First-principles data

Crystal & Symmetry & Case & Functional & Remark & Isotropic component of the ⁹¹Zr hyperfine tensor [MHz] \\
\hline
ordered Hf0.5Zr0.5O2 & No. 7 & (W_Hf–O_i) defect complex, polar orthorhombic phase, Hf and Zr in alternate (001) planes, charge -1, spin 1/2, about C1 symmetry, nucleus: Zr with 7 O at 2.05 to 2.28 Å, 3.48 Å from the atom with the most spin & PBEsol on HSE06 geometries & hardly checked against measurements for such a metal; the isotropic part is numerically unsure by about 3 MHz; the isotropic part lacks core polarization & -15.3 \\